Computed values

formula  space group  case  functional  remark  energy change of the overall reaction per etched atom [eV]
fluorinated (-111) surface of monoclinic ZrO2 with 18.0 F atoms per nm²  -  reaction Zr* + 4 F* + 3 HCOOH(g) → Zr vacancy + ZrF(HCOO)3(g) + 3 HF(g) at a top Zr atom (originally bonded to 6 F; already out on the surface, 6.4 Å from its lattice site), after surface restructuring, in a cell of 1.33 nm²  rev-vdW-DF2//r2SCAN+rVV10  r2SCAN+rVV10 missed its lab check on which materials etch; the surface has many rebuilt forms, and lower ones may exist; the surface is metastable, as it has a lower form  2.73
GaF3(01-12) at its fivefold site  -  reaction Ga* + 3 F* + iPrOH(g) → Ga vacancy + GaF2(OiPr)(g) + HF(g) at a top Ga atom (originally bonded to 5 F), 2.01 nm² cell  HSE06-D3(BJ)//r2SCAN+rVV10  r2SCAN+rVV10 missed its lab check on which materials etch  4.36
Al2O3 bulk phase  R-3c  etch reaction 1/2 Al2O3(s) + 3 HCl(g) + PEt3(g) → AlCl3(PEt3)(g) + 1.5 H2O(g)  ωB97M-V//r2SCAN+rVV10  only r2SCAN+rVV10 has a lab check's verdict  -0.09
AlF3 bulk phase  R-3c  etch reaction AlF3(s) + 3 iPrOH(g) → Al(OiPr)3(g) + 3 HF(g)  RPBE//r2SCAN+rVV10  only r2SCAN+rVV10 has a lab check's verdict  3.57
ScF3 bulk phase  Pm-3m  etch reaction ScF3(s) + Hdmae(g) → ScF2(dmae)(g) + HF(g) (dmae = 2-dimethylaminoethoxide)  RPBE//r2SCAN+rVV10  only r2SCAN+rVV10 has a lab check's verdict  2.34